Formula  Symmetry  Case  Theory  Remark  Result
ordered Mg₀.₅Zn₀.₅O  Pmc2₁  lead on the magnesium site, atomically ordered alloy  HSE06  -  emission width at 300 K (hole capture at charge 0) 0.62 eV
polar orthorhombic (Pca21) HfO₂ with Sr on 3.12% of the cation sites and Nb on 6.25% of the cation sites  -  mechanically free, single SQS configuration Hf₂₉Nb₂SrO₆₄, uniform polarization flip, spacer layers turn polar and polar layers turn into spacers  r2SCAN  the same calculation in r2SCAN+rVV10 missed its lab check; another path to the same state is lower; real films switch at far lower fields  intrinsic coercive field from the path's steepest slope (forward) 11.5 MV/cm; intrinsic coercive field from the path's steepest slope (backward) 15.3 MV/cm
4H-SiC  -  complex formed by fluorine on the carbon site and gallium on the silicon site, 4H polytype, charge +2, on the Si site with 4 C at 1.89 to 1.90 Å and the C site with 4 Si at 1.89 Å, atom: Ga with 3 C at 1.93 to 1.94 Å and 1 F at 2.36 Å, part of the defect  r2SCAN ΔSCF  such values missed their lab check, which had only other elements  core-level Ga 2p binding-energy shift (relative to Ga on Si's site at charge -1) 2.17 eV; initial-state part of the Ga 2p shift (relative to Ga on Si's site at charge -1) 2.07 eV; final-state (screening) part of the Ga 2p shift (relative to Ga on Si's site at charge -1) 0.10 eV
adlayer of CHC on Al-terminated D023-ZrAl₃(110)  -  surface cell area 1.47 nm²  optB88-vdW//rev-vdW-DF2  not checked against measurements; the surface itself rearranges; may be far too high, as forms that rebuild the surface were set aside  mean formation energy per adsorbate (12.2 per nm², against CH4(g) and H2(g)) 3.54 eV
Sc at the coincidence interface of Mo(110) with N-terminated TiN(111)  -  one solute atom per 0.98 nm², matched at 14:13 surface cells, rotated by 0.8°, TiN strained by 0.2% and -2.7%  r2SCAN  this method missed its lab check; an idealized interface, with no sites tried inside the TiN; the fracture surfaces are metastable  Rice-Wang change in the work of separation per solute atom (negative if embrittling) (solute on the TiN fracture surface) -2.96 eV; change in the work of separation per area (solute on the TiN fracture surface) -0.48 J/m²
2H-MoSe2 (P63/mmc) with Te on 1% of the Se sites (3.2×10²⁰ cm⁻³)  -  bulk layered crystal, periodic array of neutral dopants, at the undoped r2SCAN+rVV10 lattice, no spin-orbit coupling  TASK on r2SCAN+rVV10 geometries  not checked against measurements  shift of the valence band edge on doping (aligned at the host's cores) 0.001 eV; spectral weight kept by the valence band edge 100 %; share of the valence band edge on Te 0.3 %; shift of the conduction band edge on doping (aligned at the host's cores) -0.007 eV; spectral weight kept by the conduction band edge 99 %; share of the conduction band edge on Te 0.5 %
rupture of the Si-N bond of Si(NH₂)₂(OH)-N(SiH₃)₂ (cluster model of silicon nitride) in aqueous solution by the anion HO₂⁻ with its O-O bond kept  -  1 M etchant, 3 more waters treated explicitly, associative channel  LC-ωPBE-D3(BJ)/SMD//B3LYP-D4  this method missed its lab check; the change with temperature is unreliable; ωB97M-V's Si-N barriers are far below those from measured etch rates  log10 of the Eyring rate per bond in s⁻¹ (80 °C, 1 mol/L of etchant) 2.7
diffusion of the pair of substitutional As and a vacancy on Si sites along the (112)[1-10] symmetric tilt grain boundary in C11b MoSi2  -  -  r2SCAN  not checked against measurements  migration barrier (along [1-10]) 2.20 eV; migration barrier (along [11-1]) 2.78 eV; migration barrier in the easiest direction minus the bulk's 1.29 eV; migration barrier in the easiest direction minus the bulk's, plus the segregation energy -0.59 eV